Compound, Symmetry, System, Theory, Remark, Result
LaMgAu₂Ga₂, P-3m1, -, DFT-r2SCAN, -, V_zz at the Au nucleus 14.6 ×10²¹ V/m²; EFG asymmetry parameter η at the Au site 0.00; Au quadrupolar coupling magnitude 193 MHz; highest nuclear quadrupole resonance frequency of gold 96.5 MHz
CaZnO₂, Pna2₁, "Ca antisite on the Zn site, in the growth that favours it most", r²SCAN with HSE06 band edges, -, energy of defect formation with the Fermi level at the gap centre 0.60 eV
"ZnSnAs₂(100)/AlAs(100) heterojunction, coincidence cell 2", -, -, r²SCAN+rVV10 with dielectric-dependent hybrid r²SCAN band edges, not checked against measurements, VBM of ZnSnAs₂ relative to AlAs 0.76 eV; CBM of ZnSnAs₂ relative to AlAs -0.85 eV
tetragonal scheelite BiVO4, I41/a, "Si on V's site, in the growth that favours it most", r²SCAN with HSE06 band edges, further charges may be stable, energy of defect formation with the Fermi level at the gap centre 0.62 eV
MnPdPt₂, P4/mmm, -, r²SCAN+SOC, -, orbital magnetic moment of manganese with spins along c 0.017 μ_B; orbital magnetic moment of palladium with spins along c 0.010 μ_B; orbital magnetic moment of platinum with spins along c 0.029 μ_B; manganese orbital moment m_orb for S ∥ a 0.019 μ_B; palladium orbital moment m_orb for S ∥ a 0.000 μ_B; platinum orbital moment m_orb for S ∥ a 0.043 μ_B
La₃Mg₃Ir₂Pt, P-62m, recoil-free γ-ray resonance absorption by iridium-193, DFT-r2SCAN, -, electric quadrupole splitting at the iridium nucleus 2.53 mm/s; V_zz at the Ir nucleus 16.4 ×10²¹ V/m²; EFG asymmetry parameter η at the Ir site 0.00
P42/mnm IrO2(100) on I-42d SiO2(101), -, -, r²SCAN+rVV10, this method failed a lab check: work of separation, interface separation energy 1.92 J m⁻²
La4Rh2Ir, Fdd2, 193Ir Mössbauer spectrum, DFT-r2SCAN, -, electric quadrupole splitting at the iridium nucleus -3.36 mm/s; V_zz at the Ir nucleus -21.5 ×10²¹ V/m²; EFG asymmetry parameter η at the Ir site 0.30
monoclinic ZrO₂, -, Sr-Cl pair (Sr_Zr–Cl_O), DFT-HSE06, Cl_O–Sr_Zr(+2) is lower with its parts further apart, metastable (3+/2+) level relative to the valence band maximum 1.13 eV; metastable (3+/2+) level's depth below the conduction band minimum 4.15 eV
Ca2CuAu3, Fmmm, -, DFT-r2SCAN, -, visible light transmittance of a 10 nm film 42 %
VFeRhPd, P4mm, -, r²SCAN+SOC, -, MCA constant 0.13 MJ/m³; magnetocrystalline anisotropy energy 0.023 meV per magnetic atom
LaY₂Au₂Zn₂Si₄, Immm, -, DFT-r2SCAN, -, EFG asymmetry parameter η at the La site 0.18
Tl2Fe3S4, Ibam, -, r²SCAN shifted to the HSE06 gap, -, RI at 589 nm (along a) 3.12; refractive index n_b at 589 nm 3.51; refractive index n_c at 589 nm 3.00
K₃GdSi₂O₇, P6₃/mcm, -, r²SCAN+SOC, -, MCA constant -0.014 MJ/m³; magnetocrystalline anisotropy energy -0.018 meV per magnetic atom
Ba₂CaBi₂, Cmc2₁, -, HSE06+SOC, -, undoped electrical conductivity over relaxation time at 600 K 0.00038 ×10¹⁸ per Ω m s; undoped electrical conductivity over relaxation time at 900 K 0.015 ×10¹⁸ per Ω m s
Rh4PtB2, Ima2, -, DFT-r2SCAN, -, V_zz at the Pt nucleus 6.08 ×10²¹ V/m²; EFG asymmetry parameter η at the Pt site 0.55